First-principles data

PBEsol run on antiperovskite SnCo3C finished: ΔHf = -0.06 eV/atom
r²SCAN run on VNbSrO6 in P212121 finished: D_calc = 4.81 g/cm³, energy above the convex hull of competing phases = 38 meV atom⁻¹, cohesive energy per atom = 6.27 eV/atom
r²SCAN run on Sn2C in P-3m1 finished: average volume per atom = 20.9 Å³ per atom
r²SCAN+rVV10 run on AlMoO7P in P21/c finished: calculated band gap Eg = 3.70 eV
r²SCAN+rVV10 run on NbAlInTe5 in P21 (remark: the magnetic order is undecided) finished: net spin moment = 0.12 μB/atom
r²SCAN run on TaLiO2 in R3m finished: D_calc = 8.96 g/cm³, cohesive energy per atom = 6.33 eV/atom
r²SCAN run on Al2ZnSiO6 in Imma finished: average volume per atom = 9.4 Å³ per atom
r²SCAN run on Al3Zr5C2 in Pmma finished: average volume per atom = 17.3 Å³ per atom